compound; space group; method; cell volume per atom [Å³/atom]
BaPbTiSnO6; Pmmm, orthorhombic; DFT-PBEsol; 13.0